Calculated properties

According to DFT-r2SCAN, a (102) slab of monoclinic Au3SrBa4 (Cc, No. 9) (outermost layer BaAu0.5 (out of Ba4SrAu2), subsurface a half layer of Au, Ba3Sr0.5Au1.5 (out of Ba4SrAu2) and Au) has a work function of 2.37 eV. At the r2SCAN+rVV10 level, a (110) slab of rocksalt YSb (outermost layer a half layer of YSb, subsurface YSb) shows a work function of 4.15 eV. According to DFT-r2SCAN, the (001) surface of BaZnGa2Si (Imm2) (ending in half a plane of Ba over Si) has a work function of 2.18 eV. At the DFT-r2SCAN level, a (001) slab of orthorhombic PtY3 (Pnma, No. 62) (outermost layer Pt, subsurface Y) shows a work function of 3.35 eV. According to DFT-r2SCAN, a (10-11) slab of rhombohedral PtRh3Y2 (R-3m, No. 166) (outermost layer a half layer of Rh, subsurface Y) has a work function of 3.06 eV. According to DFT-r2SCAN, a (100) slab of cubic CuCo3N (Pm-3m, No. 221) (outermost layer Co2N, subsurface CoCu) has a work function of 5.03 eV. At the DFT-r2SCAN level, a (0001) slab of rhombohedral Ni4ZnO8 (R-3m, No. 166) (outermost layer a half layer of Zn, subsurface 4 O) shows a work function of 4.68 eV. According to DFT-r2SCAN, a (110) slab of cubic In2Ca6O (Fm-3m, No. 225) (outermost layer 2 Ca, subsurface 2 Ca) has a work function of 2.80 eV. At the DFT-r2SCAN level, a (011) slab of ortho-II Cu6Y2Ba4O13 (outermost layer O (out of CuO3), subsurface Ba) shows a work function of 3.31 eV. At the DFT-r2SCAN level, a (001) slab of orthorhombic Ir4NiMn3 (Pmmm, No. 47) (outermost layer MnIr, subsurface NiIr) shows a work function of 4.98 eV. At the DFT-r2SCAN level, a (110) slab of orthorhombic AgCaO2 (Cmme, No. 67) (outermost layer a half layer of CaAg, subsurface 2 O) shows a work function of 2.74 eV. According to DFT-r2SCAN, a (20-1) slab of monoclinic In3Ni2La3 (C2/m, No. 12) (outermost layer a half layer of La, subsurface In) has a work function of 2.75 eV. According to DFT-r2SCAN, a (11-20) slab of hexagonal RhSc6Te2 (P-62m, No. 189) (outermost layer Sc, subsurface 2 Sc) has a work function of 2.97 eV. At the DFT-r2SCAN level, a (10-11) slab of hexagonal AlAuMg2 (P63/mmc, No. 194) (outermost layer Mg, subsurface MgAl) shows a work function of 3.48 eV. According to DFT-r2SCAN, a (0001) slab of hexagonal Al2FeZr6 (P-62m, No. 189) (outermost layer a half layer of Zr3Fe, subsurface Zr3Al2) has a work function of 3.19 eV. At the DFT-r2SCAN level, a (10-14) slab of rhombohedral Cr8Mn3AgS16 (R3m, No. 160) (outermost layer Ag (out of AgMn), subsurface 4 S and Cr4S4) shows a work function of 5.23 eV. According to DFT-r2SCAN, a (11-20) slab of rhombohedral Pd3Se2 (R32, No. 155) (outermost layer a half layer of Pd, subsurface 2 Se) has a work function of 4.65 eV. At the r2SCAN+rVV10 level, a (10-11) slab of hexagonal Ba3LiN (P63/mmc, No. 194) (outermost layer 2 Ba, subsurface N) shows a work function of 2.41 eV. According to DFT-r2SCAN, a (111) slab of cubic SnNbCo2 (outermost layer Co, subsurface Sn) has a work function of 3.79 eV. At the DFT-r2SCAN level, a (100) slab of orthorhombic MoCaO3 (outermost layer 2 O, subsurface Ca) shows a work function of 3.71 eV. According to DFT-r2SCAN, a (021) slab of orthorhombic Zn5NbTi6 (Cmmm, No. 65) (outermost layer a half layer of Ti, subsurface Zn, Ti and Zn) has a work function of 3.69 eV. According to DFT-r2SCAN, a (10-11) slab of rhombohedral Mo6TlS8 (R-3, No. 148) (outermost layer a half layer of Tl, subsurface S) has a work function of 4.73 eV. According to DFT-r2SCAN, a (100) slab of gamma′-Co3Ta (outermost layer TaCo, subsurface 2 Co) has a work function of 4.49 eV. According to DFT-r2SCAN, a (010) slab of monoclinic SnCdCu2SeS3 (Cm, No. 8) (outermost layer a half layer of CuS, subsurface CuS) has a work function of 5.64 eV.